cubic MgTi₂Se₄ (Fd-3m, cubic) by r²SCAN => density 4.47 g/cm³, energy above competing phases 53 meV/atom, cohesive energy 4.37 eV/atom, states at Fermi level 0.50 per eV per atom
Tl3FeI5 (Pma2) by r2SCAN+U+rVV10 => density 6.50 g/cm³, energy above competing phases 53 meV/atom
tetragonal Hg₂AuGaTe₄ (I-42m, tetragonal) by r2SCAN+rVV10 => density 7.63 g/cm³, energy above competing phases 35 meV/atom, cohesive energy 2.48 eV/atom, states at Fermi level 0.00 per eV per atom
tetragonal Cs₂MgTe₂ (P4₂/mcm, tetragonal) by r2SCAN+rVV10 => density 4.14 g/cm³, energy above competing phases 36 meV/atom, cohesive energy 2.93 eV/atom